niobium tungsten molybdenum selenide (NbWMoSe₆) (P3m1, No. 156), using the NbWMoS₆ cell parameters by HSE06 -> calculated band gap Eg 0.0 eV
intermetallic MnFe (P6mm, No. 183) by HISS -> calculated band gap Eg 0.0 eV
indium gallium aluminum arsenide (In₂Ga₃Al₃As₈) (P3m1, No. 156), (101̄0) in-plane biaxial strain of -0.8% by HSE06 -> calculated band gap Eg 1.2 eV
Sc2IrNi2Pt (C2/c), +2.25% shear strain between [001] and [010] by vdW-DF-C09 -> calculated band gap Eg 0.0 eV
YGaN2 (R-3m) by WC -> calculated band gap Eg 1.4 eV
intermetallic Co₄Cu₃Al (Cm, No. 8) by LDA -> calculated band gap Eg 0.0 eV
CuOPTh (P4/nmm, No. 129), (110) in-plane biaxial strain of +2% by HSE06 -> calculated band gap Eg 0.0 eV
tin dioxide (Pnma, No. 62) by OFR2 -> calculated band gap Eg 1.2 eV [expt.: SnO2 (phase not stated): band gap = 3.5 eV (approximate value, undoped n-type)]